PBE run on B2 CoAl (Pm-3m), +1% biaxial strain in the (110) plane, other dimensions held finished: average DOS within approximately ±0.2 eV of the Fermi level = 0.462 states/eV per atom, mean Fermi velocity ⟨v_F⟩ = 2.989 10⁵ m/s, E_strain = 3.153 meV atom⁻¹, average in-plane stress (tensile positive) = 4.182 GPa
SevenNet-l3i5 (machine-learned potential) run on Al1 Cu6 Ir1 (R-3m, rhombohedral) finished: lowest q = 0 optical phonon frequency ν_opt (minus sign if imaginary) = 56.74 cm^-1
PET-OMat-S (machine-learned potential) run on Cu2FeSnS4 (I-42m), +4.5% uniaxial strain along [110] finished: E_strain = 8.774 meV atom⁻¹, stress along the uniaxial loading direction (positive for tension) = 2.904 GPa
PBE+D3(BJ) run on platinum(IV) sulfide (PtS₂) (P-3m1, trigonal), +1.6% uniaxial strain along [1-100] finished: lowest q = 0 optical phonon frequency ν_opt (minus sign if imaginary) = 287.8 cm^-1
PBE run on Mo1 S2 Se2 Ta1 (P-6m2, hexagonal) finished: average DOS within approximately ±0.2 eV of the Fermi level = 0.451 states/eV per atom
PBE run on γ-TiCu finished: average DOS within approximately ±0.2 eV of the Fermi level = 0.624 states/eV per atom, mean Fermi velocity ⟨v_F⟩ = 3.779 10⁵ m/s
r2SCAN run on Cu5 In3 O4 (Cm, monoclinic) (remark: doubtful: it includes the strain energy of another functional's geometry) finished: E_form = -0.53 eV per atom
PBE0 run on Pt1 Se8 Sn2 Zr1 (C2/m, monoclinic), +4.5% shear strain between [001] and [010] finished: calculated E_gap = 1.39 eV
PBEsol run on Lu1 Mn2 O6 Sc1 (P-3m1, trigonal) finished: mean atomic volume = 11.3 Å3/atom
PBE run on perovskite SrVO₃, at 12 GPa (remark: doubtful) finished: largest local magnetic moment (spin contribution) = 0.303 μ_B
SCAN run on high quartz (silicon dioxide), +0.75% biaxial strain in the (10-10) plane finished: calculated E_gap = 6.14 eV [measured: unstrained SiO2 (phase not stated): band gap = 9.0 eV (300 K)]
PBE run on lithium metagermanate (Li₂GeO₃) (Cmc2₁, orthorhombic), +1% biaxial strain in the (010) plane, other dimensions held finished: lowest q = 0 optical phonon frequency ν_opt (minus sign if imaginary) = 149.7 cm^-1
PBE run on C6 Mn2 Tm3 (P6₃/m, hexagonal) finished: E_form = -0.29 eV per atom
PET-MAD-S 1.6+D3(BJ) (machine-learned potential) run on Al4TeSeS2 (P3m1) finished: elastic constant C44 = 9.03 GPa
PBEsol run on Hf2Zr3Ti2N7 (C2/m), -3% uniaxial strain along [001], other dimensions held finished: average distance from each atom to its closest neighbor = 2.131 Å, shortest Zr–X distance (X in the first shell) = 2.200 Å, distance from zirconium to the furthest atom in its first coordination sphere = 2.255 Å
r2SCAN run on ordered Ta₀.₅Nb₀.₅RuCo (Imm2, orthorhombic), -1.5% uniaxial strain along [010] finished: distance from tantalum to the furthest atom in its first coordination sphere = 3.009 Å, average Poisson strain = 0.531 %